Simulation summary

Compound & Symmetry & Functional & Computed electronic band gap [eV] \\
\hline
ZnLiZrSc & P4mm & TM & 0.00 \\
ordered Sn$_{0.2}$Si$_{0.8}$C & I$\bar{4}$ & GFN1-xTB (tight binding) & 2.04 \\